wurtzite BeO (space group P63mc), B on Be's site, net spin 0 μB at charge -3 and 1 μB at charge -4, in a metastable form at charge -4; HISS (remark: the same atoms are lower as another defect; an unsure charge correction; one vibration describes it poorly; such values missed their lab check); Huang-Rhys parameter for charge state -3, from the relaxed geometry of charge state -4 31; 1D effective phonon energy ħΩ, charge -3, -3/-4 CCD 70 meV; Huang-Rhys parameter for charge state -4, from the relaxed geometry of charge state -3 30; 1D effective phonon energy ħΩ, charge -4, -3/-4 CCD 56 meV; full width at half maximum of the emission band at 0 K for hole capture at charge -4 0.78 eV
β-Si3N4, V(N)-H(i), N site with 3 Si ligands, mean bond length 1.74 Å, net spin moment 0 μB when the charge is 0 and 1 μB when it is -1, metastable geometry at charge 0; HISS (remark: one charge is never the lowest (negative U); one vibration describes it poorly; such values missed their lab check); Huang-Rhys parameter for charge state 0, from the relaxed geometry of charge state -1 30; 1D effective phonon energy ħΩ, charge 0, 0/-1 CCD 50 meV; Huang-Rhys parameter for charge state -1, from the relaxed geometry of charge state 0 30; 1D effective phonon energy ħΩ, charge -1, 0/-1 CCD 44 meV; full width at half maximum of the emission band at 0 K for hole capture at charge -1 0.57 eV
Si2N2O (space group Cmc21, orthorhombic), P(Si) defect, N↑ − N↓ equivalent to 0 μB at q = -1 and 1 μB at q = -2; HISS (remark: it has rearranged away from the named sites; one charge is never the lowest (negative U); one vibration describes it poorly; from an extrapolated curve; such values missed their lab check); Huang-Rhys parameter for charge state -2, from the relaxed geometry of charge state -1 87
ZnTe, Cl(Te) defect, N↑ − N↓ equivalent to 1 μB at q = 0 and 0 μB at q = -1; DD-r2SCAN (remark: one charge is never the lowest (negative U); one vibration describes it poorly; from an extrapolated curve; such values missed their lab check); Huang-Rhys parameter for charge state -1, from the relaxed geometry of charge state 0 78
quartz-type GeO2, V(O) defect, N↑ − N↓ equivalent to 0 μB at q = +2 and 1 μB at q = +1; HSE06 (remark: one charge is never the lowest (negative U); one vibration describes it poorly; from an extrapolated curve; such values missed their lab check); Huang-Rhys parameter for charge state +1, from the relaxed geometry of charge state +2 170
cubic In2O3, N(O)-H(i), total magnetic moment 1 μB for q = +3 and 0 μB for q = +2, metastable configuration at q = +3; HISS (remark: it has rearranged away from the named sites; one charge is never the lowest (negative U); the pair isn't bound at some charges; one vibration describes it poorly; such values missed their lab check); Huang-Rhys parameter for charge state +3, from the relaxed geometry of charge state +2 56; 1D effective phonon energy ħΩ, charge +3, +3/+2 CCD 22 meV; Huang-Rhys parameter for charge state +2, from the relaxed geometry of charge state +3 50; 1D effective phonon energy ħΩ, charge +2, +3/+2 CCD 28 meV; photoluminescence linewidth at 0 K for recombination of a conduction-band electron with the defect in charge state +3 0.47 eV
InGaZnO4 (space group P2/m, monoclinic), F(i)-F(i), cation-ordered cell, M = 0 μB at charge 0, M = 1 μB at charge -1, metastable structure in charge state 0; r²SCAN (remark: it has rearranged away from the named sites; one charge is never the lowest (negative U); one vibration describes it poorly; from an extrapolated curve; such values missed their lab check); Huang-Rhys parameter for charge state 0, from the relaxed geometry of charge state -1 21; Huang-Rhys parameter for charge state -1, from the relaxed geometry of charge state 0 100
tetragonal rutile SnO2, V(Sn) defect, total magnetic moment 0 μB for q = 0 and 1 μB for q = -1, metastable configuration at q = 0; HSE06 (remark: the same atoms are lower as another defect; one vibration describes it poorly; from an extrapolated curve; such values missed their lab check); Huang-Rhys parameter for charge state 0, from the relaxed geometry of charge state -1 23; Huang-Rhys parameter for charge state -1, from the relaxed geometry of charge state 0 100
HfO2 (space group Pca21, orthorhombic), N(O) defect, O site surrounded by 3 Hf atoms averaging 2.10 Å away, m_tot(q = +1) = 0 μB, m_tot(q = 0) = 1 μB; DD-r2SCAN (remark: a lower electronic state was found; one vibration describes it poorly; such values missed their lab check); Huang-Rhys parameter for charge state +1, from the relaxed geometry of charge state 0 36; 1D effective phonon energy ħΩ, charge +1, +1/0 CCD 56 meV; Huang-Rhys parameter for charge state 0, from the relaxed geometry of charge state +1 120; 1D effective phonon energy ħΩ, charge 0, +1/0 CCD 37 meV
Ge, C(Ge)-C(Ge), N↑ − N↓ equivalent to 0 μB at q = 0 and 1 μB at q = -1; r²SCAN (remark: the pair isn't bound at some charges; one vibration describes it poorly; from an extrapolated curve; such values missed their lab check); Huang-Rhys parameter for charge state 0, from the relaxed geometry of charge state -1 7.6; Huang-Rhys parameter for charge state -1, from the relaxed geometry of charge state 0 49
α-quartz SiO2, B(Si)-P(Si), total magnetic moment 1 μB for q = -1 and 0 μB for q = -2, metastable configuration at q = -1; HSE06 (remark: one charge is never the lowest (negative U); the pair isn't bound at some charges; one vibration describes it poorly; such values missed their lab check); Huang-Rhys parameter for charge state -1, from the relaxed geometry of charge state -2 66; 1D effective phonon energy ħΩ, charge -1, -1/-2 CCD 41 meV; Huang-Rhys parameter for charge state -2, from the relaxed geometry of charge state -1 50; 1D effective phonon energy ħΩ, charge -2, -1/-2 CCD 53 meV; full width at half maximum of the emission band at 0 K for hole capture at charge -2 0.51 eV
m-ZrO2, C(O) defect, O site with 4 Zr ligands, mean bond length 2.21 Å, net spin moment 0 μB when the charge is 0 and 1 μB when it is -1, metastable geometry at charge 0; DD-r2SCAN (remark: one charge is never the lowest (negative U); a lower electronic state was found; one vibration describes it poorly; from an extrapolated curve; such values missed their lab check); Huang-Rhys parameter for charge state -1, from the relaxed geometry of charge state 0 100
GaN, F(N)-S(N), total magnetic moment 0 μB for q = +3 and 1 μB for q = +2, metastable configuration at q = +3; HSE06 (remark: one charge is never the lowest (negative U); the pair isn't bound at some charges; one vibration describes it poorly; from an extrapolated curve; such values missed their lab check); Huang-Rhys parameter for charge state +2, from the relaxed geometry of charge state +3 37
β-Ga2O3 (space group C2/m), Ca on Ga's site next to a vacancy of O, on the O site with 3 Ga neighbours at a mean 1.91 Å and the Ga site with 6 O neighbours at a mean 2.00 Å, net spin 0 μB at charge +1 and 1 μB at charge 0; DD-r2SCAN (remark: one charge is never the lowest (negative U); one vibration describes it poorly; such values missed their lab check); Huang-Rhys parameter for charge state +1, from the relaxed geometry of charge state 0 100; 1D effective phonon energy ħΩ, charge +1, +1/0 CCD 19 meV; 1D effective phonon energy ħΩ, charge 0, +1/0 CCD 24 meV
C-type Y2O3, Sb(Y) defect, Y site with 6 O ligands, mean bond length 2.28 Å, net spin moment 0 μB when the charge is 0 and 1 μB when it is -1, metastable geometry at charge 0; HISS (remark: one charge is never the lowest (negative U); one vibration describes it poorly; such values missed their lab check); Huang-Rhys parameter for charge state 0, from the relaxed geometry of charge state -1 70; 1D effective phonon energy ħΩ, charge 0, 0/-1 CCD 27 meV; 1D effective phonon energy ħΩ, charge -1, 0/-1 CCD 22 meV
h-BN, Al(B) defect, N↑ − N↓ equivalent to 0 μB at q = 0 and 1 μB at q = -1; r²SCAN (remark: one charge is never the lowest (negative U); one vibration describes it poorly; such values missed their lab check); Huang-Rhys parameter for charge state 0, from the relaxed geometry of charge state -1 67; 1D effective phonon energy ħΩ, charge 0, 0/-1 CCD 26 meV; 1D effective phonon energy ħΩ, charge -1, 0/-1 CCD 24 meV; full width at half maximum of the emission band at 0 K for hole capture at charge -1 0.51 eV